DFT results

- ScMnRuSi₂ in #119, neutral Si-on-Sc antisite defect, 25-atom supercell, referenced to the pure elements: HSE06 (remark: doubtful: it includes the strain energy of another functional's geometry) energy of formation 4.70 eV